Computed values

Formula  Symmetry  Case  Method  Remark  Result  experiment
GeS3Sn2  #164  -  GGA-PBE  doubtful  elastic constant C44 49.98 GPa; Poisson's ratio (Hill average) 0.244; longitudinal speed of sound in a polycrystal 4.635 km/s; transverse speed of sound in a polycrystal 2.698 km/s; elastic Debye temperature 312.1 K  -
GeO7Sc2Si  #8  biaxially strained by +1.6% in the (010) plane  PET-OMAD-S (machine-learned potential)  -  energy relative to the unstrained cell 4.134 meV/atom; mean in-plane stress, positive in tension 3.506 GPa  -
dhcp Pd  #194  -  GGA-PBE  -  density 11.51 g/cm³; mean distance to the nearest neighbour 2.779 Å; lattice constant a 2.779 Å; lattice constant c 9.177 Å; mean distance from the Pd site to its 12 nearest neighbours 2.790 Å  Pd (cubic, Fm-3m): density = 12 g/cm³ (293 K)
BAlSb2  P-4m2  -  r²SCAN+D3(BJ)  doubtful: the gap is so narrow that the bands may be crossed or inverted  computed smallest direct gap 0.104 eV  -
PtAg3  P2/m  -  LAK  -  density of states within about 0.2 eV of the Fermi level 0.304 states/eV per atom; mean Fermi velocity 9.300 10⁵ m/s  -
rutile NbO2  #136  -  GGA-PBE  -  density of states within about 0.2 eV of the Fermi level 0.519 states/eV per atom  -
Tl-Ga-Bi compound Tl5GaBi6  #139  -  PET-OMAD-S (machine-learned potential)  -  volume 28.8 Å³/atom  -
scandium gallium aluminum oxide Sc2GaAlO6  #146  -  MACE-MPA-0+D3(BJ) (machine-learned potential)  without LO-TO splitting  highest zone-center phonon 671 cm-1  -
GeSb2Se4  -  2D sheet  HSEsol  -  computed smallest direct gap 0.591 eV  -
lithium manganese oxide LiMn2O4  #74  -  PBE+U  -  magnetic moment 1.00 μB/atom  -
strontium boride SrB6  #221  -  GGA-PBE  -  formation energy -0.45 eV/atom  formation enthalpy = -50.4 kcal/mol (298 K)
PdNi3Ge2Si2  Pm  -0.75% biaxial strain in the (010) plane  MACE-MPA-0 (machine-learned potential)  -  energy relative to the unstrained cell 0.545 meV/atom; mean in-plane stress, positive in tension -0.857 GPa  -
Gd2AuP2As  Pnma  -  PBE+U  -  volume 21.7 Å³/atom  -
hafnium tin sulfide HfSnS4  #164  -  PBE+D3(BJ)  -  lowest optical phonon at the zone centre (negative if imaginary) 26.16 cm⁻¹  -
InAl2SbAs2  Imm2  -  LDA+SOC  -  computed band gap 0.18 eV  -
stannite CdCu2GeSe4  -  -3.6% (001) biaxial strain, out-of-plane dimension fixed  PBEsol+U  -  energy relative to the unstrained cell 28.92 meV/atom; mean in-plane stress, positive in tension -6.143 GPa  -
MoSeTe  -  2D sheet, under an in-plane biaxial strain of +1.2%  GGA-PBE  doubtful  electron affinity 4.38 eV  -
Cs2BrCl  P4/mmm  -  PBE0@PBE  -  computed smallest direct gap 6.825 eV  -
zirconium sulfide ZrS2  -  2D sheet  HSEsol  -  electron affinity 5.11 eV  -
GeBiSbTe4  R-3m  +2% uniaxial strain along [1-100]  r²SCAN+rVV10  -  computed band gap 0.41 eV  unstrained GeBiSbTe4 (trigonal, R-3m): band gap = 0.2 eV
Co-Pt compound CoPt  #194  treated as non-magnetic  GGA-PBEsol  doubtful  energy relative to the ferromagnetic start 433.0 meV per Co atom  -
WC-type CTa  #187  -  GGA-PBE  doubtful: it includes the strain energy of another functional's geometry  energy relative to the rocksalt structure 416.5 meV/atom  -
anti-Ruddlesden–Popper As2Ca4O  -  uniaxially strained by +2% along [001]  PBE+D3  -  hole mass (harmonic mean over directions) 0.310 m_e  -
lanthanum yttrium aluminum oxide LaYAl2O6  #123  strained +0.75% in shear between [110] and [001]  GGA-PBEsol  -  hole mass (harmonic mean over directions) 0.813 m_e  -
AsB3P2  #119  uniaxially strained by -0.5% along [100]  DFT-LDA  doubtful  electron effective mass 0.33 m_e  -
titanium sulfide TiS2  #194  under an applied pressure of 4 GPa  GGA-PBE  doubtful: it includes the strain energy of another functional's geometry  enthalpy relative to the P42/nmc structure -171.4 meV/atom  -
Pd-Mg compound PdMg  #123  -  WC  -  elastic Debye temperature 305.7 K  -
InGa5N6  P3m1  +3% biaxial strain in the (0001) plane  GGA-PBEsol  -  volume 12.6 Å³/atom  -
HfSTe  -  2D sheet, under an in-plane biaxial strain of +1.5%  GGA-PBEsol  without LO-TO splitting  highest zone-center phonon 297 cm-1  -
Cd4SSe2Te  Pm  -1% biaxial strain in the (001) plane  r2SCAN meta-GGA  -  hole mass (harmonic mean over directions) 0.273 m_e; energy relative to the unstrained cell 1.458 meV/atom; mean in-plane stress, positive in tension -0.683 GPa  -
magnesium mercury selenide MgHgSe2  #160  under an applied pressure of 4.5 GPa  GGA-PBEsol  -  hole mass (harmonic mean over directions) 0.138 m_e  -
zinc-blende GeSn  -  -  GFN1-xTB (tight binding)  -  volume 28.3 Å³/atom  -